DFT results

r2SCAN+rVV10 gives NaSbTe2 (R-3m) a static εr of 65.1.